Calculated properties

HSE06 gives Y2PdMn3Sn4 (P-4m2) a V/N of 23.3 Å^3/atom.